Mn_Ru at the Σ7 (321)[-111] STGB in CsCl-type RuAl, with 1.0 solute atoms per square nanometre; DFT-LDA; μ(Mn solute) 2.68 Bohr magnetons